Calculated properties

Crystal; Symmetry; Functional; Result
Au₁₂Ge; Im-3, no. 204; r2SCAN meta-GGA; "interband imaginary permittivity ε″ at 0.5 eV 124; interband imaginary permittivity ε″ at 0.75 eV 69; interband imaginary permittivity ε″ at 1 eV 53; interband imaginary permittivity ε″ at 1.25 eV 26; interband imaginary permittivity ε″ at 1.5 eV 17; interband imaginary permittivity ε″ at 2 eV 15"
Sr₂CaZn₄Ga₃; P-4m2, no. 115; r2SCAN meta-GGA; "interband imaginary permittivity ε″ at 3 eV 12; interband imaginary permittivity ε″ at 5 eV 4.7"
BaLa4Ag5; P4/mmm; r2SCAN meta-GGA; "interband imaginary permittivity ε″ at 3 eV 7.3; interband imaginary permittivity ε″ at 5 eV 5.4"
PdAg₂F; P4/mmm, no. 123; r2SCAN meta-GGA; "interband imaginary permittivity ε″ at 0.5 eV 0.47; interband imaginary permittivity ε″ at 0.75 eV 6.4; interband imaginary permittivity ε″ at 1 eV 6.4; interband imaginary permittivity ε″ at 1.25 eV 6.8; interband imaginary permittivity ε″ at 1.5 eV 7.4; interband imaginary permittivity ε″ at 2 eV 9.6"
Y6AuIn5; Cmmm; r2SCAN meta-GGA; "interband imaginary permittivity ε″ at 3 eV 12; interband imaginary permittivity ε″ at 5 eV 5.9"
In₆Ga₈Sn; R-3, no. 148; r2SCAN meta-GGA; "interband imaginary permittivity ε″ at 0.5 eV 77; interband imaginary permittivity ε″ at 0.75 eV 56; interband imaginary permittivity ε″ at 1 eV 43; interband imaginary permittivity ε″ at 1.25 eV 45; interband imaginary permittivity ε″ at 1.5 eV 45; interband imaginary permittivity ε″ at 2 eV 23"
TiIr₂Pt; P4/mmm, no. 123; r2SCAN meta-GGA; "interband imaginary permittivity ε″ at 0.5 eV 4.3; interband imaginary permittivity ε″ at 0.75 eV 19; interband imaginary permittivity ε″ at 1 eV 32; interband imaginary permittivity ε″ at 1.25 eV 29; interband imaginary permittivity ε″ at 1.5 eV 26; interband imaginary permittivity ε″ at 2 eV 51"
Mg₃Ir₄Sn; Pmmm, no. 47; r2SCAN meta-GGA; "interband imaginary permittivity ε″ at 3 eV 11; interband imaginary permittivity ε″ at 5 eV 6.5"